Cu2SiTe3 in Cc, (010) surface
functional: DFT-r2SCAN
ionization potential: 4.64 eV